Compound	Space group	Case	Method	Remark	Result
PtGeSb(010) slab	P2₁/c, #14	12.9 Å film	SG4	-	density of states within about 0.2 eV of the Fermi level 0.324 states/eV per atom
MoN	P31c	Hf substituting for Mo (site 1 of 2), 1 in 24	r²SCAN+SOC	-	density of states within about 0.4 eV of the Fermi level 0.382 states/eV per atom
La2ZnIn	P4/mmm	(110) surface, 8.0 Å film	HSE12	-	work function 3.2 eV
LuTeH	P-6m2	-	HSE06 hybrid DFT	-	theoretical band gap 2.1 eV
KRhSe₂(101̄0) slab	P3̄m1, #164	6.6 Å film	PET-MAD-S 1.6 (machine-learned potential)	-	surface energy 0.5 J/m2
CaS₂C₂O₆F₆	R3̄, #148	-	DFT-LDA	doubtful: it relaxed to a cell whose proportions differ from the given one's by over 8%	hole mass (harmonic mean over directions) 3.617 m_e
ordered Sn₂Mg₀.₅Zn₀.₅O₃	Pm, #6	-	GGA-PBEsol	-	onset of strong absorption (10 per μm) 1.521 eV; reflectance at 589 nm 28.34 %; refractive index at 589 nm 2.945; extinction coefficient at 589 nm 0.935; refractive index at 193 nm 1.644; extinction coefficient at 193 nm 1.107
TiSi₅C₆	R3, #146	substitutional Nb impurity at the Ti site, 1 in 4	HSE06 hybrid DFT	-	theoretical widest gap near the Fermi level 2.278 eV; theoretical gap between filled and empty levels 0.000 eV
ThSi₂ (thorium disilicide)	P6/mmm, #191	(112̄0) surface plane, 12.3 Å film	HSE06 hybrid DFT	doubtful: it includes the strain energy of another functional's geometry	surface energy 0.9 J/m2
KHSe₃	P1̄, #2	-	GGA-PBEsol	-	hole mass (harmonic mean over directions) 0.542 m_e; shear modulus (Hill average) 7.43 GPa; Young's modulus (Hill average) 19.11 GPa; Poisson's ratio (Hill average) 0.286; longitudinal speed of sound in a polycrystal 2.622 km/s
ScNbC₂	P6₃/mmc, #194	-	r2SCAN meta-GGA	-	density of states within about 0.4 eV of the Fermi level 0.249 states/eV per atom
CaAu₂Zn₅	Immm, #71	-	GGA-PBEsol	-	elastic Debye temperature 180.1 K